Simulation summary

Formula & Space group & System & Method & Remark & Result \\
\hline
Zn$_4$Hg$_2$SeTe$_5$ & P3m1, #156 & neutral Te vacancy defect (Vac$_{Te}$) (site 2 of 5), periodic cell with 48 atoms & LDA & - & calculated widest gap near the Fermi level 0.203 eV; calculated gap between filled and empty levels 0.203 eV \\
Cr$_2$GaN (chromium gallium nitride) & R3m, #160 & (11$\bar{2}$0) slab, thickness t = 4.2 Å & GAM & doubtful: differences from other cells or methods may come from unequal k-meshes, smearings or other settings & largest spin moment on one atom 2.689 μB \\